Simulation summary

Compound & Space group & Functional & Ionization potential (IP) [eV] \\
\hline
monoclinic AlMoO$_{3}$(001) slab & #11 & r2SCAN+U & 5.6 \\